DFT (PBEsol) predicts that CaF2 (Fm-3m) (fluorite-type structure, in tension along [100], other stresses relaxed) has a true axial stress σt under 1% tensile strain of 1.44 GPa, a true axial stress σt under 2.5% tensile strain of 3.55 GPa, a true axial stress σt under 5% tensile strain of 6.95 GPa, a true axial stress σt under 7.5% tensile strain of 10.2 GPa and a true axial stress σt under 10% tensile strain of 13.4 GPa. DFT (PBEsol) predicts that an ordered alloy with Ge substituting for 1 of 8 Ga atoms in GaAs (F-43m) (neutral Ga7GeAs8 cell of symmetry F-43m, in tension along [111], other stresses relaxed) has a true axial stress σt under 15% tensile strain of 11.3 GPa, a true axial stress σt under 17.5% tensile strain of 11.7 GPa and a true axial stress σt under 20% tensile strain of 11.3 GPa. RPBE gives an ordered alloy with Bi substituting for 1 of 16 Si atoms in Si (Fd-3m) (neutral Si15Bi cell of symmetry F-43m, in tension along [111], other stresses relaxed) a true axial stress σt under 15% tensile strain of 13.1 GPa, a true axial stress σt under 16.4% tensile strain of 13.1 GPa, a true axial stress σt under 17.5% tensile strain of 13.1 GPa, a true axial stress σt under 18.8% tensile strain of 12.9 GPa and a true axial stress σt under 20% tensile strain of 12.1 GPa. RPBE gives SiO2 (P3121) (α-quartz structure, in tension along [10-10], other stresses relaxed) (remark: past the peak, where the crystal may have given way) a true axial stress σt under 38.1% tensile strain of 50.6 GPa. r2SCAN meta-GGA predicts that an ordered alloy with Sn substituting for 1 of 8 Al atoms in AlN (P63mc) (wurtzite structure, neutral Al7SnN8 cell of symmetry P3m1, in tension along [0001], other stresses relaxed) (remark: run without spin, though a magnetic state lies lower at the highest stress) has a true axial stress σt under 11.9% tensile strain of 29.8 GPa and a true axial stress σt under 12.5% tensile strain of 29.3 GPa. DFT (PBEsol) gives AlCo (Pm-3m) (in tension along [111], other stresses relaxed) a true axial stress σt under 30% tensile strain of 29.1 GPa and a true axial stress σt under 32.5% tensile strain of 28.5 GPa. RPBE gives W (Im-3m) (in uniaxial strain normal to (111), lateral lattice held) a true axial stress σt under 36% tensile strain of 47.4 GPa and a true axial stress σt under 39% tensile strain of 46.6 GPa. RPBE predicts that an ordered alloy with In substituting for 1 of 2 Ga atoms in GaN (P63mc) (wurtzite structure, neutral GaInN2 cell of symmetry P3m1, In fills whole (0001) planes, in tension along [0001], other stresses relaxed) has a true axial stress σt under 1% tensile strain of 2.34 GPa, a true axial stress σt under 2.5% tensile strain of 5.80 GPa, a true axial stress σt under 5% tensile strain of 11.4 GPa, a true axial stress σt under 7.5% tensile strain of 16.3 GPa, a true axial stress σt under 10% tensile strain of 20.1 GPa and a true axial stress σt under 12.5% tensile strain of 22.4 GPa. DFT (PBEsol) predicts that AlRu (Pm-3m) (in tension along [111], other stresses relaxed) (remark: past the first instability in r2SCAN) has a true axial stress σt under 30% tensile strain of 23.7 GPa. r2SCAN meta-GGA predicts that WC (P-6m2) (WC-type structure, in tension along [2-1-10], other stresses relaxed) has a true axial stress σt under 1% tensile strain of 6.21 GPa, a true axial stress σt under 2.5% tensile strain of 14.8 GPa, a true axial stress σt under 5% tensile strain of 27.1 GPa, a true axial stress σt under 7.5% tensile strain of 38.0 GPa, a true axial stress σt under 10% tensile strain of 47.0 GPa and a true axial stress σt under 12.5% tensile strain of 54.0 GPa. r2SCAN meta-GGA gives TiN (Fm-3m) (in tension along [110], other stresses relaxed) (remark: past the first instability in r2SCAN) a true axial stress σt under 30% tensile strain of 55.2 GPa, a true axial stress σt under 32.5% tensile strain of 55.5 GPa, a true axial stress σt under 35% tensile strain of 55.6 GPa, a true axial stress σt under 37.5% tensile strain of 55.5 GPa, a true axial stress σt under 40% tensile strain of 55.1 GPa and a true axial stress σt under 42.5% tensile strain of 54.4 GPa. DFT (PBEsol) gives SiC (F-43m) (in tension along [110], other stresses relaxed) a true axial stress σt under 15% tensile strain of 44.4 GPa, a true axial stress σt under 17.5% tensile strain of 47.6 GPa, a true axial stress σt under 20% tensile strain of 49.7 GPa, a true axial stress σt under 22.5% tensile strain of 51.1 GPa, a true axial stress σt under 25% tensile strain of 52.1 GPa and a true axial stress σt under 27.5% tensile strain of 52.8 GPa. r2SCAN meta-GGA gives Al (Fm-3m) (in tension along [110], other stresses relaxed) a true axial stress σt under 1% tensile strain of 1.08 GPa, a true axial stress σt under 2.5% tensile strain of 2.51 GPa, a true axial stress σt under 5% tensile strain of 4.44 GPa, a true axial stress σt under 7.5% tensile strain of 5.61 GPa, a true axial stress σt under 10% tensile strain of 6.13 GPa and a true axial stress σt under 12.5% tensile strain of 6.28 GPa. RPBE gives C (Fd-3m) (in uniaxial strain normal to (111), lateral lattice held) a true axial stress σt under 13.5% tensile strain of 78.0 GPa, a true axial stress σt under 14.2% tensile strain of 76.8 GPa and a true axial stress σt under 15% tensile strain of 68.8 GPa. DFT (PBEsol) predicts that AlAs (F-43m) (in tension along [100], other stresses relaxed) has a true axial stress σt under 30% tensile strain of 22.3 GPa, a true axial stress σt under 32.5% tensile strain of 22.3 GPa and a true axial stress σt under 35% tensile strain of 20.7 GPa. DFT (PBEsol) gives BN (F-43m) (in tension along [100], other stresses relaxed) a true axial stress σt under 1% tensile strain of 7.22 GPa, a true axial stress σt under 2.5% tensile strain of 18.1 GPa, a true axial stress σt under 5% tensile strain of 36.2 GPa, a true axial stress σt under 7.5% tensile strain of 53.8 GPa, a true axial stress σt under 10% tensile strain of 70.8 GPa and a true axial stress σt under 12.5% tensile strain of 87.0 GPa. DFT (PBEsol) predicts that NbN (Fm-3m) (in tension along [111], other stresses relaxed) (remark: in r2SCAN the structure is unstable, or nearly so, even before it's strained) has a true axial stress σt under 12.5% tensile strain of 21.7 GPa, a true axial stress σt under 15% tensile strain of 26.7 GPa, a true axial stress σt under 17.5% tensile strain of 33.5 GPa, a true axial stress σt under 20% tensile strain of 41.2 GPa, a true axial stress σt under 22.5% tensile strain of 49.2 GPa and a true axial stress σt under 25% tensile strain of 57.3 GPa. r2SCAN meta-GGA gives Si3N4 (P63/m) (β-Si3N4-type structure, in tension along [10-11], other stresses relaxed) a true axial stress σt under 1% tensile strain of 3.34 GPa, a true axial stress σt under 2.5% tensile strain of 8.44 GPa, a true axial stress σt under 5% tensile strain of 17.0 GPa, a true axial stress σt under 7.5% tensile strain of 25.5 GPa, a true axial stress σt under 10% tensile strain of 33.8 GPa and a true axial stress σt under 12.5% tensile strain of 41.6 GPa. RPBE predicts that Ta (Im-3m) (in tension along [111], other stresses relaxed) has a true axial stress σt under 1% tensile strain of 1.90 GPa, a true axial stress σt under 2.5% tensile strain of 4.70 GPa, a true axial stress σt under 5% tensile strain of 8.78 GPa, a true axial stress σt under 7.5% tensile strain of 11.3 GPa, a true axial stress σt under 8.8% tensile strain of 11.7 GPa and a true axial stress σt under 9.4% tensile strain of 11.7 GPa.